## bare anatase TiO2(101), band of the Mo-O stretch of O bonded to Mo (one mode per cell) at the reacting site before the step MoO2Cl* → MoO2* + Cl* (earlier: MoO2Cl2 dissociates at its bond to Cl), 1.2 nm² cell
r²SCAN+rVV10 results
mean length of the stretching bonds: 1.667 Å
Cartesian force constant between the bond's two atoms (along the bond): 52.8 eV/Å²

## interstitial C at the coincidence interface of Si-terminated CoSi2(111) with Si-terminated 3C-SiC(111), one solute atom per 1.10 nm², matched at 9:13 surface cells, rotated by 13.9°, SiC strained by 1.5% and 1.5%
RPBE results
remark: not checked against measurements; an idealized interface, with no sites tried inside the SiC; it's nearly two separate defects in one place
segregation energy from its most stable form, which pushes one Co off its site into an interstice, in bulk CoSi2 (negative if bound) (most stable site): -1.95 eV